DFT results

[harmonic transition-state theory on rev-vdW-DF2] elementary step RuCl2(CO)3(ads) + Al(ads) → RuCl(CO)3(ads) + AlCl(ads) on Al-terminated RuAl(100) at a precoverage of 14.9 Al nm⁻², lateral cell area: 1.61 nm² (remark: this method missed its lab check on clean surfaces' barriers; the surface itself rearranges; it may split as it lands; the layer is metastable; no saddle was found on the path; may be too fast, as any rise to the separated fragments isn't counted): log10(kf/s⁻¹) at 200 °C, per site at unit coverages = 10.5, log10(kf/s⁻¹) at 300 °C, per site at unit coverages = 11.0, log10(kf/s⁻¹) at 400 °C, per site at unit coverages = 11.4